Calculated properties

r²SCAN+U+rVV10 run on Cs2RbMnCl6 (space group I4/mmm) finished: n-type DOS effective mass = 1.9 m_0, effective density of states in the conduction band at 300 K = 6.6e+19 per cm³, absolute energy difference between the majority- and minority-spin conduction band edges = 2.57 eV, effective mass of holes = 1.8 m_0, valence band DOS mass = 4.2 m_0, VB effective density of states at 300 K = 2.2e+20 per cm³